HfO2 (space group Pca21), Si on Hf's site next to interstitial O, charge +1, spin 1/2, about C1 symmetry, nucleus: Hf with 8 O at 2.03 to 2.87 Å, 2.87 Å from the atom with the most spin
functional: DD-PBE0 on HSE06 geometries
remark: the electron may be partly the host's own; the isotropic part lacks core polarization
¹⁷⁷Hf isotropic hyperfine parameter a_iso: -0.66 MHz
¹⁷⁷Hf anisotropic hyperfine parameter b (A∥ = a + 2b): 1.04 MHz

tetragonal hafnium silicate (HfSiO4) (space group I4_1/amd), N–B complex (N(O)–B(Si)), charge -1, spin 1/2, about Cs symmetry, nucleus: Hf with 7 O at 2.12 to 2.30 Å and 1 N at 2.18 Å, 2.18 Å from the atom with the most spin
functional: DD-PBE0 on HSE06 geometries
remark: the isotropic part lacks core polarization
¹⁷⁷Hf isotropic hyperfine parameter a_iso: -26.1 MHz
¹⁷⁷Hf anisotropic hyperfine parameter b (A∥ = a + 2b): 1.34 MHz

ordered Hf0.5Zr0.5O2 (space group Pc), Ag dopant on a Hf site (Ag(Hf)), polar orthorhombic phase, Hf and Zr in alternate (001) planes, charge 0, spin 1/2, about C1 symmetry, nucleus: Hf with 7 O at 2.09 to 2.25 Å, 3.79 Å from the atom with the most spin
functional: DFT-HSE06
remark: hardly checked against measurements for such a metal; the isotropic part lacks core polarization
¹⁷⁷Hf isotropic hyperfine parameter a_iso: -8.28 MHz
¹⁷⁷Hf anisotropic hyperfine parameter b (A∥ = a + 2b): 0.86 MHz